Simulation summary

| crystal | symmetry | system | theory | remark | result |
|---|---|---|---|---|---|
| Ni₂CuAg₅Al₂ | Pm | - | MS-B86bl | doubtful: it includes the strain energy of another functional's geometry | ΔH_mix relative to NiCu₃Al (R3m) and NiAg₃Al (R3m) 16.12 meV/atom |
| In₂AlN₃ | P6₃mc | - | r2SCAN+D3(BJ)-ATM | - | calculated widest DOS gap near the Fermi level EF 0.846 eV; calculated E_gap (HOMO-LUMO) 0.846 eV |
| Zn₆GeO₈ | Fm-3m | - | r²SCAN | - | atomic volume 10 A^3/atom |
| Sc₂AsSe | R-3m | (11-20) face, 9.5 Å film | HISS | - | calculated VBM–CBM gap 0.0 eV |
| Fe₅O₈ | - | (110)-cut slab, about 10 Å thick | r²SCAN | - | density of states within about 0.2 eV of the Fermi energy 0.216 states/eV per atom; spin polarization near EF -99.79 %; largest local spin magnetic moment μ_spin 3.840 μ_B |
| FeGa₃ | P4₂/mnm | Hf atom occupying a Ga lattice site (2-fold site), 1 in 24 | MACE-MPA-0 (machine-learned potential) | - | ΔE_sub 0.3 eV |
| YPd₃Al₂ | P6₃/mmc | neutral C in an interstitial position, 36-atom cell | r2SCAN+SOC | - | density of states within about 0.4 eV of the Fermi energy 0.406 states/eV per atom |
| stannite Cu2CdGeSe4 | I-42m | Rh substituting for Cd, 1 in 5 | r²SCAN | doubtful: the moment doesn't fit the electron count, so bands are partly filled on this k-mesh | net spin magnetic moment per cell 0.852 μ_B; largest local spin magnetic moment μ_spin 0.387 μ_B |
| PbClBr | Pnma | (110) surface, 7.8 Å film | vdW-DF3-opt2 | - | EA 3.7 eV |
| Ge₂SeO₃ | P2₁ | - | LAK | doubtful: it includes the strain energy of another functional's geometry | ΔH_mix relative to GeO₂ (P41212) and GeSe₂ (P41212) 37.63 meV/atom |
| orthorhombic perovskite NaFeF₃ | - | (100) face, 8.5 Å film | WC | - | work function 3.4 eV |
| ZnAl₃ | C2/m | (010) face, 5.6 Å film | PET-OMat-S (machine-learned potential) | - | γ_surf 0.8 J/m2 |